Computed values

## potassium lithium hafnium nitride (KLiHfN$_{2}$) [P$\bar{4}$m2, No. 115]
PET-OMat-S (machine-learned potential) results
volume: 18 Å³/atom

## infinite-layer CuCaO$_{2}$, neutral antisite calcium on the copper sublattice, supercell size: 32 atoms, reference: pure elements
AM05 results
remark: doubtful: it includes the strain energy of another functional's geometry
formation energy: -3.3 eV

## GeNiSi [F$\bar{4}$3m, No. 216], (110) surface plane, 9.8 Å slab
GGA-PBE results
surface energy: 0.9 J/m2

## MnCo [P-6m2], (11-20) surface, 4.9 Å film
GGA-PBEsol results
remark: doubtful
mean distance to the nearest neighbour: 2.293 Å
distance between the film's outermost nuclei: 3.434 Å
shortest distance between two atoms: 2.277 Å

## Pb$_{4}$S$_{3}$Se [R$\bar{3}$m, No. 166], (11$\bar{2}$0) surface plane, 10.7 Å slab
HSE06 hybrid DFT results
electron affinity: 4.1 eV

## HfSnS4 [Imma]
GGA-PBEsol results
volume: 23 Å³/atom

## indium gallium antimonide (InGaSb$_{2}$) [P3m1, No. 156], (11$\bar{2}$0) surface plane, 6.8 Å slab
HSE03 results
electron affinity: 4.3 eV

## nickel monosilicide [Pmmn, No. 59], zinc substituting for nickel, 1 out of 16
DFT-LDA results
remark: doubtful: it includes the strain energy of another functional's geometry
substitution energy: 2.4 eV

## fcc palladium, neutral carbon interstitial defect, periodic cell with 27 atoms
GGA-PBE results
largest shift of a host atom: 0.047 Å

## Cd2Zn3Se4Te [Imm2], (100) surface, 8.5 Å film
LAK results
electron affinity: 3.8 eV

## CuPt-ordered In2AsSb [R3m], (11-20) surface, 8.9 Å film
GGA-PBEsol results
mean distance to the nearest neighbour: 2.673 Å
distance between the film's outermost nuclei: 7.655 Å
shortest distance between two atoms: 2.621 Å

## GaAsP$_{2}$ [Cm, No. 8], 2D form, 1L nanosheet
PET-OMat-S+D3(BJ) (machine-learned potential) results
formation energy: 0.1 eV/atom